DFT results

BrIZn (Ima2, No. 46) by r2SCAN+rVV10 → Zn–Br nearest-neighbor distance 2.44 angstrom, Zn–I nearest-neighbor distance 2.61 angstrom
Ge2PtSc2 (P4/mbm, No. 127) by r2SCAN meta-GGA → Pt–Ge nearest-neighbor distance 2.51 angstrom, Sc–Ge nearest-neighbor distance 2.74 angstrom
Sm(HSeO3)(SeO3)·2H2O (P212121, No. 19) by r2SCAN+rVV10 → H–O nearest-neighbor distance 0.97 angstrom, Se–O nearest-neighbor distance 1.67 angstrom, Sm–O nearest-neighbor distance 2.29 angstrom
HfPtY (P4/nmm, No. 129) by r2SCAN meta-GGA → Hf–Pt nearest-neighbor distance 2.69 angstrom, Y–Pt nearest-neighbor distance 2.84 angstrom
CO4Pu (P63/mmc, No. 194) by r2SCAN meta-GGA → C–O nearest-neighbor distance 1.28 angstrom, Pu–O nearest-neighbor distance 2.06 angstrom
CsO4Pb2 (R3m, No. 160) by r2SCAN meta-GGA → Pb–O nearest-neighbor distance 2.13 angstrom, Cs–O nearest-neighbor distance 2.77 angstrom
LaNi2Si (P63/mmc, No. 194) by r2SCAN meta-GGA → Ni–Si nearest-neighbor distance 2.36 angstrom, La–Ni nearest-neighbor distance 2.93 angstrom
Cu4GaY (F-43m, No. 216) by r2SCAN meta-GGA → closest Cu–Cu contact distance 2.48 angstrom, Cu–Ga nearest-neighbor distance 2.92 angstrom, Y–Cu nearest-neighbor distance 2.92 angstrom
Au5Ge2Sb2 (C2/m, No. 12) by r2SCAN meta-GGA → Au–Ge nearest-neighbor distance 2.58 angstrom, Au–Sb nearest-neighbor distance 2.71 angstrom
FrPd2Sb (Pmmn, No. 59) by r2SCAN+rVV10 → Pd–Sb nearest-neighbor distance 2.65 angstrom, Fr–Pd nearest-neighbor distance 3.62 angstrom
NpO6RbV (C2, No. 5) by r2SCAN meta-GGA → V–O nearest-neighbor distance 1.70 angstrom, Np–O nearest-neighbor distance 1.78 angstrom, Rb–O nearest-neighbor distance 2.92 angstrom
AmO10Pa4 (R-3m, No. 166) by r2SCAN meta-GGA → Pa–O nearest-neighbor distance 2.14 angstrom, Am–O nearest-neighbor distance 2.44 angstrom
Al3Cu2Sr (P6/mmm, No. 191) by r2SCAN meta-GGA → Cu–Al nearest-neighbor distance 2.59 angstrom, Sr–Cu nearest-neighbor distance 3.18 angstrom
C15 CaPt2 (Fd-3m, No. 227) by r2SCAN meta-GGA → closest Pt–Pt contact distance 2.71 angstrom, Ca–Pt nearest-neighbor distance 3.17 angstrom
Ag2Zn4Zr3 (P-3m1, No. 164) by r2SCAN meta-GGA → closest Zn–Zn contact distance 2.55 angstrom, Ag–Zn nearest-neighbor distance 2.70 angstrom, Zr–Zn nearest-neighbor distance 2.82 angstrom
Au7Ga5La (Imm2, No. 44) by r2SCAN meta-GGA → Au–Ga nearest-neighbor distance 2.64 angstrom, La–Au nearest-neighbor distance 2.99 angstrom